Calculated properties

trigonal Ta₂VSiC₄ (P3m1) by PET-OMat-S (machine-learned potential) -> volume 12.6 Å³/atom
rhombohedral Ga₄Al₃N₄As₃ (R3m) by PBEsol -> volume 15.4 Å³/atom